## PbSi2Ge2 (Cm), on the lattice of SnSi2Ge2
HSE12s results
calculated band gap: 0.34 eV